transition-state theory on rev-vdW-DF2//r²SCAN+rVV10 run on amorphous Al2O3 with 7.2 OH per nm², reaction OH* + OctPO3H2 → C8H18O3P* + H2O (OctPO3H2 = octylphosphonic acid), 2.22 nm² cell, gas at 10 Pa (remark: this method missed its lab check on sticking probabilities; no saddle was found; one patch of a glass that a learned potential made; the path is probably at a poor site; the slab has a lower form; with estimated vibrations) finished: log10 of the reactive uptake coefficient at 250 °C = 0.0
transition-state theory on r²SCAN+rVV10 run on AlN(0001), with NH2 on three in four of the top Al atoms and NH3 on the rest, reaction Ru(cymene)(chd) → Ru(cymene)* + chd (Ru(cymene)(chd) = (1,3-cyclohexadiene)(p-cymene)ruthenium), 1.00 nm² cell, gas at 10 Pa (remark: this method missed its lab check on sticking probabilities; a lower path may exist; an upper limit; from a constrained structure, not a true saddle; the polar slab has an unscreened field; with estimated vibrations) finished: log10 of the reactive uptake coefficient at 250 °C = -26.7
transition-state theory with Eckart tunneling on ωB97M-V//ωB97X-D3(BJ) run on the gas-phase insertion Pt(CH3)3Cp + SiH2 → Pt(SiH2CH3)(CH3)2Cp (remark: this method missed its lab check on rates; may be far slower at low pressure) finished: log10 of the per-collision reaction probability at 100 °C in the high-pressure limit = -8.0, log10 of the per-collision reaction probability at 200 °C in the high-pressure limit = -7.5, log10 of the per-collision reaction probability at 300 °C in the high-pressure limit = -7.2, log10 of the per-collision reaction probability at 400 °C in the high-pressure limit = -6.9
transition-state theory on rev-vdW-DF2//r²SCAN+rVV10 run on amorphous Si3N4 with surface densities of 4.3 NH2 and 4.3 NH per nm², reaction N-H* + Hf(NMe2)4 → N-Hf(NMe2)3* + HNMe2 (Hf(NMe2)4 = tetrakis(dimethylamido)hafnium), 1.16 nm² cell, gas at 10 Pa (remark: this method missed its lab check on sticking probabilities; crowded by its periodic images; its edge-sharing tetrahedra may be unusually reactive; one patch of a glass that a learned potential made; the slab has a lower form) finished: log10 of the reactive uptake coefficient at 250 °C = -4.9
transition-state theory with Eckart tunneling on ωB97M-V//ωB97X-D3(BJ) run on gas-phase ligand exchange between Ga(CH3)3 and SiH2Cl2 to form Ga(CH3)2Cl and SiH2ClCH3 (remark: not checked against measurements) finished: log10 of the per-collision reaction probability at 100 °C in the high-pressure limit = -19.1, log10 of the per-collision reaction probability at 200 °C in the high-pressure limit = -16.3, log10 of the per-collision reaction probability at 300 °C in the high-pressure limit = -14.4, log10 of the per-collision reaction probability at 400 °C in the high-pressure limit = -13.0
transition-state theory on r²SCAN+rVV10 run on clean (110) surface of tungsten, reaction SiH3(NiPr2) → SiH2(NiPr2)* + H* (SiH3(NiPr2) = (diisopropylamino)silane) at a full inhibitor layer of (dimethylamino)trimethylsilane (bound by SiMe3(NMe2) → SiC5H14N* + ½ H2; 2.0 per nm²), 1.48 nm² cell, gas at 10 Pa (remark: not checked against measurements; an unconfirmed saddle; the inhibitors move aside, over an unknown barrier; with estimated vibrations) finished: log10 of the reactive uptake coefficient at 250 °C = 0.0
transition-state theory on ωB97M-V//r²SCAN+rVV10 run on amorphous SiO2 with 4.1 OH per nm², reaction Ru(PhEt)(Et-chd) → Ru(PhEt)* + Et-chd (Ru(PhEt)(Et-chd) = (1-ethyl-1,4-cyclohexadiene)(ethylbenzene)ruthenium) at a full inhibitor layer of (dimethylamino)trimethylsilane (bound by SiMe3(NMe2) + H* → SiC3H9* + C2H7N; 2.8 per nm²), 1.45 nm² cell, gas at 10 Pa (remark: not checked against measurements; a higher saddle may lie on the way; from a constrained structure, not a true saddle; one patch of a glass that a learned potential made; the constraint may raise the top; the slab has a lower form; the top is only rough; with estimated vibrations) finished: log10 of the reactive uptake coefficient at 250 °C = -35.3
transition-state theory with Eckart tunneling on ωB97M-V//ωB97X-D3(BJ) run on gas-phase oxidative addition Ru(C2H5)Cp(CO) + SiH4 → RuH(C2H5)(SiH3)Cp(CO) (remark: this method missed its lab check on rates; part of the path wasn't followed, so the barrier may be higher; may be far slower at low pressure) finished: log10 of the per-collision reaction probability at 100 °C in the high-pressure limit = -9.8, log10 of the per-collision reaction probability at 200 °C in the high-pressure limit = -8.4, log10 of the per-collision reaction probability at 300 °C in the high-pressure limit = -7.4, log10 of the per-collision reaction probability at 400 °C in the high-pressure limit = -6.7
transition-state theory on rev-vdW-DF2//r²SCAN+rVV10 run on amorphous TiO2 surface with an OH density of 4.1 nm⁻², reaction O-H* + Ru(EtCp)2 → O-Ru(EtCp)* + EtCpH (Ru(EtCp)2 = bis(ethylcyclopentadienyl)ruthenium) at a full inhibitor layer of bis(dimethylamino)dimethylsilane (bound by SiMe2(NMe2)2 + H* → SiC4H12N* + C2H7N; 2.0 per nm²), 1.46 nm² cell, gas at 10 Pa (remark: not checked against measurements; no saddle was found; one patch of a glass that a learned potential made; the products lie above the transition state; with estimated vibrations) finished: log10 of the reactive uptake coefficient at 250 °C = -19.0
transition-state theory with Eckart tunneling on ωB97M-V//ωB97X-D3(BJ) run on bimolecular oxidative-addition reaction between Fe(CO)4(g) and H2(g) producing FeH2(CO)4(g) (remark: this method missed its lab check on rates; in ωB97M-V at 300 °C it's limited by collisions, so only an upper bound; needs a change of spin, so may be far slower; overstated, as the saddle lies below the reactants; may be far slower at low pressure) finished: decadic logarithm of the fraction of reactive collisions for the singlet pathway in the infinite-pressure limit at 100 °C = 0.0, decadic logarithm of the fraction of reactive collisions for the singlet pathway in the infinite-pressure limit at 200 °C = 0.0, decadic logarithm of the fraction of reactive collisions for the singlet pathway in the infinite-pressure limit at 300 °C = -0.2, decadic logarithm of the fraction of reactive collisions for the singlet pathway in the infinite-pressure limit at 400 °C = -0.7
transition-state theory with Eckart tunneling on ωB97M-V//ωB97X-D3(BJ) run on gas-phase reaction Mo(MeCp)(CO)2(NO) + C6H5OH → Mo(OC6H5)(CO)2(NO) + MeCpH, second reactant: a molecular model of a phenolic hydroxyl; surface modeled: an oxidised carbon mask, or a resist; MeCpH: 1-methylcyclopentadiene (remark: not checked against measurements) finished: log10 of the per-collision reaction probability at 100 °C in the high-pressure limit = -23.4, log10 of the per-collision reaction probability at 200 °C in the high-pressure limit = -19.8, log10 of the per-collision reaction probability at 300 °C in the high-pressure limit = -17.5, log10 of the per-collision reaction probability at 400 °C in the high-pressure limit = -15.9
transition-state theory with Eckart tunneling on ωB97M-V//ωB97X-D3(BJ) run on gas-phase ligand exchange between NbCl5 and Al(CH3)3 to form Nb(CH3)Cl4 and Al(CH3)2Cl (remark: not checked against measurements; in ωB97M-V at 300 °C it's limited by collisions, so only an upper bound; overstated, as the saddle lies below the reactants) finished: log10 of the per-collision reaction probability at 100 °C in the high-pressure limit = 0.0, log10 of the per-collision reaction probability at 200 °C in the high-pressure limit = 0.0, log10 of the per-collision reaction probability at 300 °C in the high-pressure limit = -0.1, log10 of the per-collision reaction probability at 400 °C in the high-pressure limit = -0.6